Task: estimate the PBEsol+SOC result for the (111) surface of Rb2RuI6 (space group Fm-3m) (6.4 Å film).
Answer: largest on-site spin moment 1.251 Bohr magnetons and largest single-atom μ$_{orb}$ (magnitude) 0.320 Bohr magnetons

Task: estimate the PBEsol result for a neutral vacant tin site (Vac$_\text{Sn}$) in MgSnC$_{2}$O$_{6}$ (space group R$\bar{3}$) (relative to the pure elements, supercell of 40 atoms).
Answer: E$_{form}$ 2.3 eV

Task: estimate the r²SCAN result for Sr$_{3}$Pd (space group Cmcm).
Answer: unit cell dimension a 4.281 angstrom, b-axis lattice constant 14.15 angstrom and unit-cell edge length c 10.46 angstrom

Task: estimate the OFR2 result for Ta$_{8}$HfVB$_{12}$ (space group C2/m) (remark: doubtful: it includes the strain energy of another functional's geometry).
Answer: heat of formation -0.8 eV/atom

Q: What does HSE03 give for the (100) surface of Nb3Ge2 (space group P4/mbm) (10.2 Å film)?
A: The work function φ is 4.3 eV.

Task: estimate the PBEsol result for the (11-20) surface of KLiMnCl6 (space group P312) (12.5 Å film).
Answer: γ$_{surf}$ 0.3 J m-2

Q: What does r²SCAN give for a neutral N interstitial in SrIr2Si2 (space group I4/mmm) (25-atom cell)?
A: The maximum host-atom displacement Δr$_{max}$ is 0.278 angstrom.

Q: What does r2SCAN+SOC give for the (100) surface of In4SbTe3 (space group I4/mmm) (6.1 Å film) (remark: doubtful: it includes the strain energy of another functional's geometry)?
A: The γ$_{surf}$ is 0.2 J m-2.

Q: What does SCAN+rVV10 give for Cs$_{2}$Fe$_{2}$I$_{5}$Br (space group Cm)?
A: The magnetization M is 0.8 μ_B/atom.

Q: What does r²SCAN give for ordered LaIn$_{0.2}$Al$_{0.8}$ (space group P4/mmm)?
A: The unit cell dimension a is 3.830 angstrom and the unit-cell edge length c is 19.33 angstrom.

Q: What does PBEsol give for BaPt$_{2}$P$_{3}$ (space group P2$_{1}$/c)?
A: The heat of formation is -0.9 eV/atom.

Task: estimate the LDA result for Mg$_{2}$PdBi (space group P4/mmm) (remark: doubtful).
Answer: Fermi velocity averaged over the Fermi surface 8.256 10⁵ m/s

Task: estimate the PBEsol result for neutral vanadium on the zinc site in VPd$_{9}$Zn$_{2}$ (space group P4/mmm) (relative to the pure elements, supercell of 48 atoms).
Answer: E$_{form}$ -0.2 eV

Task: estimate the r2SCAN+D4 result for a neutral vacant silver site (Vac$_\text{Ag}$) (site 3 of 4) in Ag$_{2}$Al (space group Cm) (36-atom supercell, Al-rich conditions).
Answer: E$_{form}$ 0.8 eV

Task: estimate the PET-OMat-S (machine-learned potential) result for the (010) facet of CoNiB (space group Fdd2) (film 9.2 angstroms in thickness).
Answer: γ$_{surf}$ 2.3 J m-2

Q: What does r²SCAN give for SrCaTi$_{2}$O$_{6}$ (space group I$\bar{4}$2m)?
A: The unit cell dimension a is 5.442 angstrom, the unit-cell edge length c is 7.842 angstrom, the volumetric mass density is 4.567 g/cm3, the average nearest-neighbor distance is 2.069 angstrom and the minimum nearest-neighbour distance is 1.956 angstrom.

Q: What does LDA give for a thin film exposing the (100) face of RuAl$_{8}$ (film thickness ~13 Å, {110}-oriented with respect to the parent cubic axes)?
A: The calculated bandgap is 0.0 eV.

Task: estimate the HISS result for the (0001) facet of Ba$_{4}$Zn$_{2}$In (space group R$\bar{3}$m) (film 9.3 angstroms in thickness).
Answer: work function φ 2.2 eV

Q: What does HSE06 give for the (100) facet of Y$_{2}$ZrCo$_{2}$ (space group Immm) (film 3.8 angstroms in thickness)?
A: The work function φ is 2.9 eV.

Task: estimate the MACE-MPA-0 (machine-learned potential) result for La3Cu2 (space group I4/mmm).
Answer: heat of formation -0.1 eV/atom

Q: What does vdW-DF-C09 give for Ir$_{4}$CuAuZn$_{6}$ (space group C2/m)?
A: The cell volume per atom is 14 A^3/atom.

Q: What does PBEsol give for iron incorporated on the indium sublattice (Fe$_\text{In}$) in wolframite-type InVO$_{4}$ (sublattice concentration 1/4)?
A: The substitution energy is 1.3 eV.

Task: estimate the r²SCAN result for Co2Ni3Pt5Cu6 (space group P1).
Answer: magnetization M 0.4 μ_B/atom

Q: What does PET-OMat-S (machine-learned potential) give for the (100) facet of Pb$_{4}$SnSSe$_{4}$ (space group I4/m) (film 14.3 angstroms in thickness)?
A: The γ$_{surf}$ is 0.2 J m-2.